Computed values

Crystal & System & Method & Remark & Result \\
\hline
the gas-phase protolysis Ti(CH3O)Br3 + CH3OH → Ti(CH3O)2Br2 + HBr & - & PW6B95-D3(BJ)//ωB97X-D3(BJ) & the same calculation in ωB97M-V missed its lab check on activation energies & activation enthalpy at 298 K relative to the separated reactants on the singlet surface 18.7 kJ mol⁻¹ \\
gas-phase reaction between MoCl$_4$ and SiCl$_3$ yielding MoCl$_3$ and SiCl$_4$ by abstraction & - & ωB97M-V//ωB97X-D3(BJ) & this method missed its lab check on activation energies & ΔH$_{act}$ at 298 K (quartet PES, separated reactants as zero) -26.9 kJ mol⁻¹ \\
vapor-phase conversion of Pt(CH$_3$)$_2$(CO)$_2$ and AlH$_3$ into PtH(CH$_3$)(CO)$_2$ and AlH$_2$(CH$_3$) by exchange of ligands & - & r2SCAN-D4//ωB97X-D3(BJ) & not checked against measurements; a lower saddle may exist & activation enthalpy at 298 K relative to the separated reactants on the singlet surface -37.2 kJ mol⁻¹ \\
the gas-phase protolysis Ru(MeCp)2 + HCl → Ru(MeCp)Cl + MeCpH & MeCpH: 1-methylcyclopentadiene & PW6B95-D3(BJ)//ωB97X-D3(BJ) & the same calculation in ωB97M-V missed its lab check on activation energies; the saddle lies below the separated products & activation enthalpy at 298 K relative to the separated reactants on the singlet surface 131.4 kJ mol⁻¹ \\